[HSE06 hybrid DFT] 4H-SiC, complex formed by a P-on-Si substitution and H at an interstitial site (P_Si–H_i), on the quasi-cubic site of Si, net spin 0 μB at charge +2 and 1 μB at charge +1, in a metastable form at charge +1 (remark: one charge is never the lowest (negative U); it has rearranged away from the named sites; the pair isn't bound at some charges; one vibration describes it poorly; from an extrapolated curve; such barriers missed their lab check, and real ones can be far lower): classical electron capture barrier at charge +2 from the configuration coordinate diagram = 0.00 eV, Marcus-theory energy barrier to electron capture, initial charge +2 = 0.00 eV, activation barrier for capture of a hole at charge +1, Marcus model = 0.60 eV
[r2SCAN meta-GGA] α-Al2O3 (space group R-3c), C at an interstitial site (C_i), net spin 0 μB at charge +2 and 1 μB at charge +1, in a metastable form at charge +2 (remark: the same atoms are lower as another defect; one charge is never the lowest (negative U); from an extrapolated curve; such barriers missed their lab check, and real ones can be far lower): classical electron capture barrier at charge +2 from the configuration coordinate diagram = 0.03 eV
[DD-r²SCAN] β-Si3N4, complex formed by a Ge-on-Si substitution and a vacant N site (Ge_Si–Va_N), on the N site with 3 Si neighbours at a mean 1.73 Å, net spin 1 μB at charge 0 and 0 μB at charge -1, in a metastable form at charge -1 (remark: from an extrapolated curve; such barriers missed their lab check, and real ones can be far lower): classical electron capture barrier at charge 0 from the configuration coordinate diagram = 1.18 eV
[DD-r²SCAN] sinoite (Si2N2O), vacant Si site (Va_Si), net spin 1 μB at charge -1 and 0 μB at charge -2, in a metastable form at charge -2 (remark: one charge is never the lowest (negative U); such barriers missed their lab check, and real ones can be far lower): classical electron capture barrier at charge -1 from the configuration coordinate diagram = 2.31 eV, Marcus-theory energy barrier to electron capture, initial charge -1 = 2.33 eV, activation barrier for capture of a hole at charge -2, Marcus model = 1.09 eV
[r2SCAN meta-GGA] monoclinic HfO2 (space group P21/c), N on O's site next to interstitial H, on the O site with 3 Hf neighbours at a mean 2.08 Å, net spin 1 μB at charge +3 and 0 μB at charge +2, in a metastable form at charge +2 (remark: one charge is never the lowest (negative U); it has rearranged away from the named sites; the pair isn't bound at some charges; the host also self-traps holes; from an extrapolated curve; such barriers missed their lab check, and real ones can be far lower): Eb,p (classical, CC diagram, q = +2 before capture) = 0.03 eV, activation barrier for capture of a hole at charge +2, Marcus model = 0.01 eV
[HSE06 hybrid DFT] wurtzite GaN (space group P63mc), interstitial F, net spin 0 μB at charge +1 and 1 μB at charge 0 (remark: one charge is never the lowest (negative U); one vibration describes it poorly; such barriers missed their lab check, and real ones can be far lower): classical electron capture barrier at charge +1 from the configuration coordinate diagram = 0.09 eV, Eb,p (classical, CC diagram, q = 0 before capture) = 0.31 eV
[HSE06 hybrid DFT] monoclinic ZrO2, Co-on-Zr substitution (Co_Zr), net spin 5 μB at charge 0 and 4 μB at charge -1 (remark: the host also self-traps holes; from an extrapolated curve; such barriers missed their lab check, and real ones can be far lower): Eb,p (classical, CC diagram, q = -1 before capture) = 0.01 eV, activation barrier for capture of a hole at charge -1, Marcus model = 0.02 eV
[HSE06 hybrid DFT] alpha-quartz SiO2, complex formed by a B-on-Si substitution and H at an interstitial site (B_Si–H_i), net spin 1 μB at charge +1 and 0 μB at charge 0 (remark: one vibration describes it poorly; from an extrapolated curve; such barriers missed their lab check, and real ones can be far lower): Eb,p (classical, CC diagram, q = 0 before capture) = 0.32 eV, activation barrier for capture of a hole at charge 0, Marcus model = 0.31 eV
[DD-r²SCAN] diamond-cubic Ge, substitutional Re atom (Re_Ge), net spin 1 μB at charge 0 and 0 μB at charge -1 (remark: such barriers missed their lab check, and real ones can be far lower): classical electron capture barrier at charge 0 from the configuration coordinate diagram = 1.56 eV, Marcus-theory energy barrier to electron capture, initial charge 0 = 1.84 eV, activation barrier for capture of a hole at charge -1, Marcus model = 0.00 eV
[r2SCAN meta-GGA] CuAu-I ordered InGaAs2 (space group P-4m2), Tc on Ga's site, net spin 1 μB at charge +1 and 0 μB at charge 0 (remark: such barriers missed their lab check, and real ones can be far lower): classical electron capture barrier at charge +1 from the configuration coordinate diagram = 0.01 eV, Marcus-theory energy barrier to electron capture, initial charge +1 = 0.01 eV, Eb,p (classical, CC diagram, q = 0 before capture) = 0.07 eV, activation barrier for capture of a hole at charge 0, Marcus model = 0.07 eV
[r2SCAN meta-GGA] c-Si, substitutional Co atom (Co_Si), net spin 2 μB at charge -1 and 3 μB at charge -2 (remark: one charge would lose its carrier to a band; from an extrapolated curve; such barriers missed their lab check, and real ones can be far lower): Eb,p (classical, CC diagram, q = -2 before capture) = 1.95 eV
[r2SCAN meta-GGA] hexagonal La2O3, vacant La site (Va_La), net spin 0 μB at charge -1 and 1 μB at charge -2, in a metastable form at charge -2 (remark: one charge is never the lowest (negative U); the carrier changes its orbital on the way; one vibration describes it poorly; the host also self-traps holes; from an extrapolated curve; such barriers missed their lab check, and real ones can be far lower): Eb,p (classical, CC diagram, q = -2 before capture) = 0.16 eV, activation barrier for capture of a hole at charge -2, Marcus model = 0.20 eV